Within SevenNet-0 (machine-learned potential), Pb_{Sn} in rock salt SnSe in Fm-3m, No. 225 (site fraction 1/16) is found to have a substitution energy E_sub of -0.22 eV.
Within PBEsol+D3(BJ), I_{Se} (site 2 of 4) in KAsSe2 in Cc, No. 9 (site fraction 1/16) is found to have a calculated largest gap near EF of 0.412 eV and a calculated electronic gap between occupied and empty levels of 0.263 eV.
Within HLE17, a neutral Mo-on-Ta antisite in Ta2NbMoSe8 in P-6m2 (36-atom cell) is found to have a N(E) within ~0.4 eV of EF of 0.571 states/eV per atom.
NaPoSeS in F222, No. 22 was studied in DFT-r2SCAN, where its volume per atom equals 25.5 Å^3/atom.
Within DFT-r2SCAN, the (010) surface of RuIrO4 in Cmmm (9.5 Å film) is found to have a N(E) within ~0.2 eV of EF of 0.541 states/eV per atom.
Within DFT-r2SCAN, Ag_{Si} in Si-III (site fraction 1/64) (remark: doubtful) is found to have a substitution energy E_sub of 1.58 eV.
Within DFT-r2SCAN, a Co2YSi2(100) slab in I4/mmm, No. 139 (film thickness 11.5 Å) is found to have a surface energy of 2.34 J m-2.
ordered Ga0.2Al0.8N in I-4, No. 82 was studied in DFT-PBEsol (remark: without LO-TO splitting), where its top zone-centre optical mode equals 717 cm^-1.
Within DFT-PBEsol, a CoCaLiH6(110) slab in F-43m, No. 216 (film thickness 4.7 Å) is found to have an EA of 2.38 eV.
Within DFT-r2SCAN, an ordered Ga0.5Al0.5As(11-20) slab in P-3m1, No. 164 (film thickness 11.2 Å) is found to have a N(E) within ~0.2 eV of EF of 0.323 states/eV per atom.
In6P2As3Sb in Pmm2, No. 25 was studied in DFT-r2SCAN, where its a equals 4.321 Å, its b-axis lattice constant equals 13.01 Å, its lattice constant c equals 6.103 Å, its volumetric mass density equals 5.312 g/cm^3, its average nearest-neighbor distance equals 2.613 Å and its mean interatomic distance between indium and its 4 nearest neighbouring atoms equals 2.651 Å.
Fe6Pt2PdNi in P4mm was studied in DFT-PBEsol, where its N(E) within ~0.4 eV of EF equals 0.933 states/eV per atom, its near-EF spin polarization equals -35.46 % and its maximum local spin moment equals 2.907 Bohr magnetons.